Computed values

Compound & Symmetry & Case & Method & Remark & Result \\
\hline
Al5AsO9 & P-3 & - & the Bethe-Salpeter equation (on r2SCAN's bands, from G0W0's gap) & - & calculated excitation energy of the lowest bright exciton (using the G0W0 quasiparticle gap) 6.17 eV \\
LiPbTb3Te3 & Pm-3m & temperature: 300 & a constant relaxation time in r2SCAN with spin-orbit coupling & - & Seebeck coefficient S at 300 K and zero doping 3 μV/K \\
PmRu2CP & Cmcm & - & r2SCAN meta-GGA & - & formation energy from the elements -0.8 eV/atom \\
La3Pt2Si & Cmcm & - & r2SCAN meta-GGA & - & rms Fermi velocity 3.40 10⁵ m/s \\
LuCrF6 & R-3 & - & r2SCAN+U & - & formation energy from the elements -3.5 eV/atom \\
ZnBe(CN2)2 & C222 & - & evGW0 from PBE & - & minimum vertical QP gap in eigenvalue-only self-consistent GW with fixed W (evGW0) 6.29 eV \\
Na2MgSi & P6_3/mmc & - & r2SCAN meta-GGA & - & formation energy from the elements -0.1 eV/atom \\
NaLiYbIn4 & P-6m2 & - & GGA-PBE & - & ρ_calc 6.20 g/cm3; formation energy with respect to competing phases 65 meV per atom; cohesive energy of the solid 2.19 eV/atom; electronic DOS g(EF) 0.24 per eV per atom \\
Zn2H3(BF4) & Cm & - & HSE06+D3 & - & formation energy from the elements -1.5 eV/atom \\
MgZnGe2As4 & I-4 & - & r2SCAN+rVV10 & - & formation energy from the elements -0.3 eV/atom \\
LiRh2Sn & P6_3/mmc & - & r2SCAN meta-GGA & - & largest local moment 0.38 Bohr magnetons; magnitude of the spin polarization at the Fermi level 30 % \\
Rb2ZnSiTe4 & C2 & - & r2SCAN meta-GGA & - & calculated minimum direct band gap 2.04 eV \\
Ag4TeSeS6 & Cm & - & GGA-PBEsol & - & volume 21 Å³ per atom \\
BaHgSiTe4 & I-4 & - & r2SCAN+rVV10 & - & calculated E_gap 0.6 eV \\
ScP3O8F2 & C2 & - & r2SCAN meta-GGA & - & ρ_calc 1.93 g/cm3; formation energy with respect to competing phases -9 meV per atom; cohesive energy of the solid 5.53 eV/atom \\
KGe2SbTe4 & R-3m & - & r2SCAN+rVV10 & without LO-TO splitting & top zone-centre optical mode 175 cm⁻¹ \\